alpha-Se4N4: theory against experiment

Density. Experiment gives 4.2 g/cm³ (monoclinic). Calculations give 4.224 g/cm³ with r²SCAN+D3(BJ) and 4.26 g/cm³ with r²SCAN+rVV10.